DFT results

PET-OMat-S (machine-learned potential) run on MoNi3 [Pmmm] finished: E_form = 0.0 eV atom⁻¹
PBEsol run on In6Al2Sb3As5 [R3m] finished: E_form = -0.2 eV atom⁻¹
r2SCAN+D3(BJ) run on NbPt₃Se₆Te₂ [P3m1] (remark: doubtful: it includes the strain energy of another functional's geometry) finished: E_form = -0.5 eV atom⁻¹
SG4 run on Y3Pd2Al [P4/mmm] finished: E_form = -0.7 eV atom⁻¹
LDA run on Cu₆InSn [P6̄m2] (remark: doubtful: it includes the strain energy of another functional's geometry) finished: E_form = 0.0 eV atom⁻¹
WC run on Ag₂GeS₃ [Cc] (remark: doubtful: it includes the strain energy of another functional's geometry) finished: E_form = -0.2 eV atom⁻¹ [observed: Ag2GeS3 (Cmc21): formation enthalpy -198 kJ/mol (298 K, EMF)]
PET-OMAD-S (machine-learned potential) run on HfV₃Al₂C₂ [P3m1] finished: E_form = -0.6 eV atom⁻¹
r2SCAN run on V2WMn2 [R-3m] (remark: doubtful: a missing or small moment may come from starting with too little spin, or none) finished: E_form = 0.1 eV atom⁻¹
MACE-MPA-0 (machine-learned potential) run on CoPd2NiSi4 [Pm] finished: E_form = -0.5 eV atom⁻¹
HSE06 run on Mg₃Pd₄Hg₂ [P3̄m1] finished: E_form = -0.6 eV atom⁻¹
MACE-MPA-0 (machine-learned potential) run on MnFe₄Pt₃Co₄ [Pmmm] finished: E_form = -0.1 eV atom⁻¹
LDA run on Ca₃CoC₄ [C2/m] finished: E_form = -0.1 eV atom⁻¹
r2SCAN run on ZrTe [P-6m2] finished: E_form = -1.0 eV atom⁻¹
PET-OMAD-S (machine-learned potential) run on TaZrW₂C₄ [P2/m] finished: E_form = -0.4 eV atom⁻¹
MACE-MPA-0 (machine-learned potential) run on Ca2RuSbO6 [C2/m] finished: E_form = -2.1 eV atom⁻¹
r2SCAN+SOC run on Ti₃SiGe [Cmcm] finished: E_form = -0.5 eV atom⁻¹